First-principles data

ordered Mg0.5Cd0.5S [R-3m, No. 166], +1.5% biaxial strain parallel to (0001), zero out-of-plane strain; PBE; theoretical direct band gap 1.467 eV
rock-salt LiF, at 7.5 GPa; PBE0@PBE; theoretical direct band gap 13.31 eV [measured: LiF (Fm-3m) at ambient pressure: band gap 14.0 eV]
antifluorite Li2Se [Fm-3m, No. 225]; PBEsol; theoretical direct band gap 3.226 eV
In4GaP2As3 [Imm2], +3% biaxial strain in the (100) plane; r2SCAN+rVV10 (remark: doubtful: the gap is so narrow that the bands may be crossed or inverted); theoretical direct band gap 0.033 eV
CSi3 [R3, No. 146]; HSE06@PBE; theoretical direct band gap 1.454 eV
VNbTa2O10 [Pm, No. 6], ε_[001] = +1.5%, uniaxial; HSEsol; theoretical direct band gap 3.083 eV
ordered Sn0.5Ge0.5Se [Pmc21, No. 26]; GW (G₀W₀@PBE); theoretical direct band gap 1.211 eV
ordered Cd0.5Zn0.5WO4 [P2, No. 3], ε_[010] = +3%, uniaxial; HSE06@PBE; theoretical direct band gap 4.750 eV